{"compound": "cubic BN", "space_group": "#216", "system": "point defect Fe_B, charge -1, spin 2, about D2d symmetry, nucleus: Fe with 4 N at 1.84 Å, part of the defect and with the most spin", "method": "HSE", "remark": "transition-metal guests' couplings missed their lab check; the orbital term is left out, and may be large", "isotropic ⁵⁷Fe hyperfine coupling constant A_iso [MHz]": -10.9, "anisotropic ⁵⁷Fe hyperfine coupling constant b (A∥ = a + 2b) [MHz]": 5.65}